Simulation summary

## otherwise H-covered Si(110), band of the rock of CH3 bonded to Si (mixed with the wag of SiH2 bonded to C and Si; Si-C stretch of CH3 bonded to Si; the lower in wavenumber of 2 such; one mode per cell) at the reacting site after the step SiH3CH3(g) → SiH2CH3* + H* (at two bonded surface atoms (bare Si and bare Si)), 1.3 nm² cell
r2SCAN+rVV10 results
remark: not checked against measurements; this method's intensities are noisy on Si and Ge, and weak ones by twofold or more; the product may have lower forms
IR intensity per cell with the field normal to the surface: 5.0 km/mol

## α-cristobalite SiO2(101) slab bearing 4.9 single silanols (≡Si-OH) per square nanometer of surface, band of the torsion of OH bonded to Si (one mode per cell) at the reacting site after the step O-HfCl3* + NH3 → O-HfCl2(NH2)* + HCl (earlier: HfCl4 binds at O-H and loses Cl as HCl), supercell cross-section 1.6 nm²
rev-vdW-DF2 results
remark: not checked against measurements; the product may have lower forms
IR intensity per cell with the field normal to the surface: 0.2 km/mol